First-principles data

rev-vdW-DF2 run on solid Cr(C12H18)(CO)3 (C12H18 has SMILES Cc1c(C)c(C)c(C)c(C)c1C), molecular crystal, space group Pbca, Z = 8 finished: mean Cr-C bond length = 2.099 Å, shortest intermolecular O-H contact = 2.37 Å, shortest intermolecular C-H contact = 2.68 Å, shortest intermolecular H-H contact = 2.33 Å